Computed values

| Compound | Symmetry | Functional | Calculated band-gap energy [eV] |
|---|---|---|---|
| orthorhombic MoBiAs | Cmc2_1 | DFT-LDA | 0.0 |